bowieite (Rh2S3) / DFT-r2SCAN / maximum phonon frequency 434 cm⁻¹ / phonon band centre 275 cm⁻¹ / Debye characteristic temperature from the first moment of the phonon spectrum 527 K / largest gap in the vibrational density of states (VDOS) 56 cm⁻¹ / phonon zero-point energy EZP 51.1 meV atom⁻¹ / gravimetric heat capacity at constant volume (298 K) 0.353 J/(g K)
monoclinic Ag2HgGeTeS3 (space group Cm) / r2SCAN+rVV10 (remark: may be too low, without LO-TO splitting) / maximum phonon frequency 384 cm⁻¹
Zn2FeSbO6 (space group R3) / r2SCAN+U / maximum phonon frequency 715 cm⁻¹ / maximum ωLO(Γ) 706 cm⁻¹ / phonon band centre 351 cm⁻¹ / Debye characteristic temperature from the first moment of the phonon spectrum 673 K / largest gap in the vibrational density of states (VDOS) 39 cm⁻¹ / phonon zero-point energy EZP 65.3 meV atom⁻¹
trigonal YCoTeO6 (space group P-31c) / r2SCAN+U / maximum phonon frequency 747 cm⁻¹ / phonon band centre 412 cm⁻¹ / Debye characteristic temperature from the first moment of the phonon spectrum 790 K / largest gap in the vibrational density of states (VDOS) 96 cm⁻¹ / phonon zero-point energy EZP 76.5 meV atom⁻¹ / gravimetric heat capacity at constant volume (298 K) 0.430 J/(g K)
orthorhombic Cs2Te2 (space group Pbam) / r2SCAN+rVV10 / maximum phonon frequency 174 cm⁻¹ / phonon band centre 68 cm⁻¹ / Debye characteristic temperature from the first moment of the phonon spectrum 131 K / largest gap in the vibrational density of states (VDOS) 71 cm⁻¹ / phonon zero-point energy EZP 12.7 meV atom⁻¹ / gravimetric heat capacity at constant volume (298 K) 0.189 J/(g K)
orthorhombic ZnAlVO4 (space group Imma) / r2SCAN+U / maximum phonon frequency 739 cm⁻¹ / maximum ωLO(Γ) 738 cm⁻¹ / phonon band centre 409 cm⁻¹ / Debye characteristic temperature from the first moment of the phonon spectrum 785 K / largest gap in the vibrational density of states (VDOS) 0 cm⁻¹ / phonon zero-point energy EZP 76.1 meV atom⁻¹
tetragonal BaS3 (space group P-421m) / r2SCAN+rVV10 / maximum phonon frequency 474 cm⁻¹ / maximum ωLO(Γ) 474 cm⁻¹ / phonon band centre 194 cm⁻¹ / Debye characteristic temperature from the first moment of the phonon spectrum 372 K / largest gap in the vibrational density of states (VDOS) 208 cm⁻¹ / phonon zero-point energy EZP 36.1 meV atom⁻¹
monoclinic BaAs2O6 (space group C2/c) / DFT-r2SCAN / maximum phonon frequency 959 cm⁻¹ / maximum ωLO(Γ) 956 cm⁻¹ / phonon band centre 398 cm⁻¹ / Debye characteristic temperature from the first moment of the phonon spectrum 764 K / largest gap in the vibrational density of states (VDOS) 99 cm⁻¹ / phonon zero-point energy EZP 74.0 meV atom⁻¹
monoclinic ZnVO3F (space group P21/m) / DFT-r2SCAN / maximum phonon frequency 1061 cm⁻¹ / maximum ωLO(Γ) 1061 cm⁻¹ / phonon band centre 361 cm⁻¹ / Debye characteristic temperature from the first moment of the phonon spectrum 692 K / largest gap in the vibrational density of states (VDOS) 90 cm⁻¹ / phonon zero-point energy EZP 67.1 meV atom⁻¹
trigonal WSeS (space group P-3m1) / r2SCAN+rVV10 / maximum phonon frequency 425 cm⁻¹ / phonon band centre 236 cm⁻¹ / Debye characteristic temperature from the first moment of the phonon spectrum 453 K / largest gap in the vibrational density of states (VDOS) 42 cm⁻¹ / phonon zero-point energy EZP 43.9 meV atom⁻¹ / gravimetric heat capacity at constant volume (298 K) 0.225 J/(g K)
cubic TmH2 / DFT-r2SCAN / maximum phonon frequency 1228 cm⁻¹ / phonon band centre 756 cm⁻¹ / Debye characteristic temperature from the first moment of the phonon spectrum 1450 K / largest gap in the vibrational density of states (VDOS) 805 cm⁻¹ / phonon zero-point energy EZP 140.6 meV atom⁻¹ / gravimetric heat capacity at constant volume (298 K) 0.187 J/(g K)
Na3Co2SbO6 (space group C2/m) / r2SCAN+U / maximum phonon frequency 621 cm⁻¹ / maximum ωLO(Γ) 621 cm⁻¹ / phonon band centre 322 cm⁻¹ / Debye characteristic temperature from the first moment of the phonon spectrum 618 K / largest gap in the vibrational density of states (VDOS) 0 cm⁻¹ / phonon zero-point energy EZP 59.9 meV atom⁻¹
La2CoPtO6 (space group P21/c) / r2SCAN+U / maximum phonon frequency 640 cm⁻¹ / maximum ωLO(Γ) 621 cm⁻¹ / phonon band centre 305 cm⁻¹ / Debye characteristic temperature from the first moment of the phonon spectrum 586 K / largest gap in the vibrational density of states (VDOS) 33 cm⁻¹ / phonon zero-point energy EZP 56.8 meV atom⁻¹
monoclinic NiV4S8 (space group C2/m) / DFT-r2SCAN (remark: has imaginary modes; may be too low, without LO-TO splitting) / maximum phonon frequency 436 cm⁻¹
trigonal Ag2GeTeO6 (space group P-31c) / DFT-r2SCAN / maximum phonon frequency 694 cm⁻¹ / phonon band centre 346 cm⁻¹ / Debye characteristic temperature from the first moment of the phonon spectrum 663 K / largest gap in the vibrational density of states (VDOS) 57 cm⁻¹ / phonon zero-point energy EZP 64.3 meV atom⁻¹ / gravimetric heat capacity at constant volume (298 K) 0.373 J/(g K)
InSe (space group I4/mmm) / DFT-r2SCAN (remark: has imaginary modes; may be too low, without LO-TO splitting) / maximum phonon frequency 227 cm⁻¹
Au3F8 (space group P21/c) / r2SCAN+rVV10 / maximum phonon frequency 624 cm⁻¹ / maximum ωLO(Γ) 624 cm⁻¹ / phonon band centre 266 cm⁻¹ / Debye characteristic temperature from the first moment of the phonon spectrum 511 K / largest gap in the vibrational density of states (VDOS) 113 cm⁻¹ / phonon zero-point energy EZP 49.5 meV atom⁻¹
triclinic C5H6O4 (space group P-1) / r2SCAN+rVV10 / maximum phonon frequency 3181 cm⁻¹ / maximum ωLO(Γ) 3181 cm⁻¹ / phonon band centre 1088 cm⁻¹ / Debye characteristic temperature from the first moment of the phonon spectrum 2088 K / largest gap in the vibrational density of states (VDOS) 911 cm⁻¹ / phonon zero-point energy EZP 202.4 meV atom⁻¹
orthorhombic Er3CrS6 (space group Pnnm) / DFT-r2SCAN / maximum phonon frequency 407 cm⁻¹ / maximum ωLO(Γ) 407 cm⁻¹ / phonon band centre 207 cm⁻¹ / Debye characteristic temperature from the first moment of the phonon spectrum 397 K / largest gap in the vibrational density of states (VDOS) 23 cm⁻¹ / phonon zero-point energy EZP 38.5 meV atom⁻¹
monoclinic RhTeCl (space group C2/m) / r2SCAN+rVV10 / maximum phonon frequency 265 cm⁻¹ / maximum ωLO(Γ) 258 cm⁻¹ / phonon band centre 167 cm⁻¹ / Debye characteristic temperature from the first moment of the phonon spectrum 320 K / largest gap in the vibrational density of states (VDOS) 0 cm⁻¹ / phonon zero-point energy EZP 31.0 meV atom⁻¹
monoclinic ErS2 (space group P21/c) / DFT-r2SCAN / maximum phonon frequency 399 cm⁻¹ / phonon band centre 198 cm⁻¹ / Debye characteristic temperature from the first moment of the phonon spectrum 380 K / largest gap in the vibrational density of states (VDOS) 46 cm⁻¹ / phonon zero-point energy EZP 36.8 meV atom⁻¹ / gravimetric heat capacity at constant volume (298 K) 0.296 J/(g K)
orthorhombic In2O3 (space group Pbca) / DFT-r2SCAN / maximum phonon frequency 617 cm⁻¹ / phonon band centre 325 cm⁻¹ / Debye characteristic temperature from the first moment of the phonon spectrum 623 K / largest gap in the vibrational density of states (VDOS) 0 cm⁻¹ / phonon zero-point energy EZP 60.4 meV atom⁻¹ / gravimetric heat capacity at constant volume (298 K) 0.358 J/(g K)
monoclinic WTeSe (space group C2/m) / r2SCAN+rVV10 / maximum phonon frequency 298 cm⁻¹ / phonon band centre 157 cm⁻¹ / Debye characteristic temperature from the first moment of the phonon spectrum 301 K / largest gap in the vibrational density of states (VDOS) 15 cm⁻¹ / phonon zero-point energy EZP 29.2 meV atom⁻¹ / gravimetric heat capacity at constant volume (298 K) 0.181 J/(g K)
tetragonal Ag5AuF8 (space group I-4) / DFT-r2SCAN / maximum phonon frequency 548 cm⁻¹ / maximum ωLO(Γ) 544 cm⁻¹ / phonon band centre 176 cm⁻¹ / Debye characteristic temperature from the first moment of the phonon spectrum 337 K / largest gap in the vibrational density of states (VDOS) 153 cm⁻¹ / phonon zero-point energy EZP 32.7 meV atom⁻¹
β-MoO3 (space group P21/c) / DFT-r2SCAN / maximum phonon frequency 1031 cm⁻¹ / phonon band centre 407 cm⁻¹ / Debye characteristic temperature from the first moment of the phonon spectrum 781 K / largest gap in the vibrational density of states (VDOS) 23 cm⁻¹ / phonon zero-point energy EZP 75.7 meV atom⁻¹ / gravimetric heat capacity at constant volume (298 K) 0.501 J/(g K) [experiment: MoO3 (Pnma): Debye temperature = 340 K (calorimetric, specific heat)]
wurtzite-derived CdGeN2 / DFT-r2SCAN / maximum phonon frequency 827 cm⁻¹ / maximum ωLO(Γ) 827 cm⁻¹ / phonon band centre 381 cm⁻¹ / Debye characteristic temperature from the first moment of the phonon spectrum 731 K / largest gap in the vibrational density of states (VDOS) 77 cm⁻¹ / phonon zero-point energy EZP 70.9 meV atom⁻¹
cubic CdO2 / DFT-r2SCAN / maximum phonon frequency 874 cm⁻¹ / phonon band centre 312 cm⁻¹ / Debye characteristic temperature from the first moment of the phonon spectrum 598 K / largest gap in the vibrational density of states (VDOS) 466 cm⁻¹ / phonon zero-point energy EZP 58.0 meV atom⁻¹ / gravimetric heat capacity at constant volume (298 K) 0.419 J/(g K)
monoclinic Mn2Fe(PO4)3 (space group C2/c) / r2SCAN+U / maximum phonon frequency 1272 cm⁻¹ / maximum ωLO(Γ) 1272 cm⁻¹ / phonon band centre 483 cm⁻¹ / Debye characteristic temperature from the first moment of the phonon spectrum 926 K / largest gap in the vibrational density of states (VDOS) 169 cm⁻¹ / phonon zero-point energy EZP 89.7 meV atom⁻¹
InSb-I / r2SCAN+rVV10 (remark: may be too low, without LO-TO splitting) / maximum phonon frequency 182 cm⁻¹
cubic Cu6SnWSe8 (space group F-43m) / DFT-r2SCAN / maximum phonon frequency 288 cm⁻¹ / phonon band centre 150 cm⁻¹ / Debye characteristic temperature from the first moment of the phonon spectrum 287 K / largest gap in the vibrational density of states (VDOS) 25 cm⁻¹ / phonon zero-point energy EZP 27.9 meV atom⁻¹ / gravimetric heat capacity at constant volume (298 K) 0.288 J/(g K)
tetragonal Sr4OF6 (space group P42/nmc) / DFT-r2SCAN / maximum phonon frequency 461 cm⁻¹ / maximum ωLO(Γ) 461 cm⁻¹ / phonon band centre 218 cm⁻¹ / Debye characteristic temperature from the first moment of the phonon spectrum 418 K / largest gap in the vibrational density of states (VDOS) 13 cm⁻¹ / phonon zero-point energy EZP 40.5 meV atom⁻¹
triclinic NaBrO2·3H2O (space group P-1) / r2SCAN+rVV10 / maximum phonon frequency 3579 cm⁻¹ / maximum ωLO(Γ) 3579 cm⁻¹ / phonon band centre 950 cm⁻¹ / Debye characteristic temperature from the first moment of the phonon spectrum 1822 K / largest gap in the vibrational density of states (VDOS) 1556 cm⁻¹ / phonon zero-point energy EZP 176.6 meV atom⁻¹